DFT results

Q: What does r²SCAN give for C2CdN2Se2 (C2/m) (0.5 GPa)?
A: The calculated energy band gap is 1.55 eV.

Task: estimate the HSE06 result for cubic CaSiO3 perovskite (Pm-3m) (at 6 GPa).
Answer: effective mass of electrons 0.39 m0

Task: estimate the r²SCAN result for Hf3NbAl12 (Im-3m).
Answer: ΔHf -0.38 eV/atom

Task: estimate the PBEsol result for La2CdZnAs2O2 (P-4m2).
Answer: ΔHf -1.87 eV/atom

Q: What does revTPSS give for K2PdS2 (Cmc2_1) (remark: doubtful)?
A: The hole effective mass mh* harmonically averaged over directions is 1.572 m0.

Task: estimate the LDA result for RhGe2 (Fm-3m).
Answer: B0 149 GPa

Q: What does HSE06 give for TaCrPt6 (P-6m2)?
A: The magnetic moment per atom is 0.41 μB/atom.

Task: estimate the LDA result for TiCu2Al (P4/mmm) (remark: doubtful: it includes the strain energy of another functional's geometry).
Answer: ΔHf -0.20 eV/atom